DFT results

[GGA-PBEsol] V₃ZnCu (I4mm, tetragonal) (remark: without LO-TO splitting): highest phonon wavenumber at q = 0 (without LO–TO splitting) = 300 cm⁻¹